First-principles data

Formula  System  Method  Remark  Equivalent single-line IR intensity of the bleach (peak-height basis, per cell) [km/mol]
α-cristobalite SiO2(101) with a single-silanol density of 4.9 nm⁻²  loss peak (mostly the O-H stretch of hydrogen-bonded OH bonded to Si; the lower in wavenumber of 2 such) in the infrared difference spectrum (after less before, reacting groups only, field normal to the surface, 20 cm-1 line width) of the step Ge-O-H* + HfCl4 → Ge-O-HfCl3* + HCl (earlier: GeCl4 binds at O-H and loses Cl as HCl, then H2O replaces the grafted group's Cl with OH, releasing HCl (three times)), 1.6 nm² per periodic cell  r²SCAN+rVV10  not checked against measurements; the product may have lower forms  98
amorphous Al2O3 with a surface OH density of 7.2 nm⁻²  loss peak (mostly the O-H stretch of hydrogen-bonded OH bonded to two Al; the higher in wavenumber of 2 such) in the infrared difference spectrum (after less before, reacting groups only, field normal to the surface, 20 cm-1 line width) of the step O-H* + HfCl4 → O-HfCl3* + HCl, 1.1 nm² per periodic cell  r²SCAN+rVV10  not checked against measurements; one small patch, and a learned potential made the glass; other bonds also changed, which the equation doesn't show; the product may have lower forms  72
β-Si3N4(0001) with 6.0 NH2 and 6.0 NH per nm²  loss peak (mostly the N-H stretch of weakly hydrogen-bonded NH bonded to two Si) in the infrared difference spectrum (after less before, reacting groups only, field normal to the surface, 20 cm-1 line width) of the step N-H* + N-HfCl3* → (N)2HfCl2* + HCl (earlier: HfCl4 binds at N-H and loses Cl as HCl), 1.5 nm² cell  r²SCAN+rVV10  not checked against measurements; the product may have lower forms  7.4